Computed values

HSE06+D3(BJ) predicts that a two-dimensional (2D) nanosheet of Ta3Te2 (space group I4/mmm) (1-layer-thick film) has a density of electronic states g(E) within roughly 0.2 eV on either side of the Fermi level of 0.396 states/eV per atom.
hybrid DFT (HSE06) gives Au_Zn (site 1 of 2) in Cd2Zn3Se5 (space group I-4m2) (on 1 of 9 sublattice sites) (remark: doubtful: it includes the strain energy of another functional's geometry) a substitutional energy of 2.77 eV.
hybrid DFT (HSE06) predicts that Cl_O (next to 1 Be) in K2BeO2 (space group P21/c) (on 1 of 16 sublattice sites) (remark: doubtful: it includes the strain energy of another functional's geometry) has a substitutional energy of 3.05 eV.
vdW-DF2 predicts that Ti_Y in YCu2Zn3 (space group P6/mmm) (on 1 of 6 sublattice sites) has a density of electronic states g(E) within roughly 0.4 eV on either side of the Fermi level of 0.475 states/eV per atom.
hybrid DFT (HSE06) predicts that Vac_La⁰ (site 1 of 2) in La3FeAl2O9 (space group P-3m1) (45-atom cell, μi = μi(pure element)) (remark: doubtful: it includes the strain energy of another functional's geometry) has a formation energy E_f of 12.06 eV.
vdW-DF-cx gives Vac_Na⁰ in Na2Li2HfO4 (space group C2/m) (27-atom cell, μi = μi(pure element)) (remark: doubtful: it includes the strain energy of another functional's geometry) a formation energy E_f of 3.89 eV.
HSEsol predicts that the (11-20) surface of InBiSe2 (space group R3m) (6.3 Å film) has a calculated Eg of 1.13 eV.
DFT (PBEsol) predicts that Co4Pd3Pt3Ni2 (space group P1) has a ΔHf of 0.01 eV/atom.
DFT-LDA predicts that MgTi2C (space group R3m) has a density of electronic states g(E) within roughly 0.4 eV on either side of the Fermi level of 0.750 states/eV per atom.
DFT (r2SCAN) gives the (100) facet of BaRuIrAs2 (space group I-4m2) (4.1 Å thin film) a workfunction of 4.28 eV.
DFT (PBEsol) predicts that the (11-20) surface of GeHfO3 (space group R3m) (8.6 Å film) has a conduction band minimum below the vacuum level of 2.73 eV.
r2SCAN+rVV10 gives Vac_O⁰ (next to 1 Mo and 2 Nb) in NbMoO4 (space group I-4m2) (30 atoms per supercell) a density of electronic states g(E) within roughly 0.4 eV on either side of the Fermi level of 0.242 states/eV per atom.
DFT (PBEsol) gives the (001) surface of ScPtAg (space group P4/nmm) (8.7 Å film) a density of electronic states g(E) within roughly 0.2 eV on either side of the Fermi level of 0.625 states/eV per atom.
hybrid DFT (HSE06) gives Vac_P⁰ (next to 3 Al and 1 Ga) in Ga2Al2NP3 (space group R3m) (32-atom cell, μi = μi(pure element)) (remark: doubtful: it includes the strain energy of another functional's geometry) a formation energy E_f of 3.77 eV.
vdW-DF-cx predicts that a (10-10) slab of MnNi5 (film thickness ca. 7 Å, Miller–Bravais indices {11-20} in the hexagonal parent, Co substitution at the outermost Ni positions) has a total magnetic moment per atom of 1.45 Bohr magnetons per atom.
DFT-LDA gives the (001) facet of TiIn (space group Pmma) (10.2 Å thin film) a workfunction of 4.65 eV.
DFT (r2SCAN) predicts that Ca_Na in NaNiSO4F (space group C2/c) (on 1 of 4 sublattice sites) (remark: not the ground state) has a substitutional energy of -1.36 eV.
DFT (r2SCAN) predicts that a (100) slab of Sc2Pt2Ga (film thickness ~8 Å, plane indexed on the ordered lattice, Sn replacing the outermost Ga atoms) has a workfunction of 4.29 eV.
hybrid DFT (HSE06) predicts that Li17CoO18 (space group Cm) (small pair separation) has a calculated widest gap in the density of states around EF of 2.471 eV, a calculated HOMO-LUMO gap of 2.471 eV, a total magnetization of the cell of 4 μB and a largest on-site spin moment of 1.816 μB.
hybrid DFT (HSE06) predicts that Cs2PdH2 (space group I4/mmm) has a Hill shear modulus of 4.27 GPa, a Young's modulus E in the Hill approximation of 11.50 GPa, an elastic tensor component C11 of 24.36 GPa, an elastic tensor component C12 of 9.22 GPa, an elastic tensor component C13 of 5.09 GPa and an elastic tensor component C33 of 25.60 GPa.
MACE-MPA-0 (machine-learned potential) predicts that Pb_Si in BaAu3Si (space group P21/m) (on 1 of 6 sublattice sites) has a substitutional energy of 0.95 eV.
SG4 gives a (100) slab of La5Ir2Zn5 (film thickness ~12 Å, plane indexed on the ordered lattice, Sc replacing the outermost La atoms) a density of electronic states g(E) within roughly 0.2 eV on either side of the Fermi level of 0.861 states/eV per atom.
r2SCAN+rVV10 predicts that Pd_Zn in wurtzite ZnO (on 1 of 18 sublattice sites) has a substitutional energy of 4.55 eV.
DFT-LDA predicts that a sheet of DySI (space group Pmmn) (2 layers) (remark: not the ground state) has a total magnetic moment per atom of 1.67 Bohr magnetons per atom.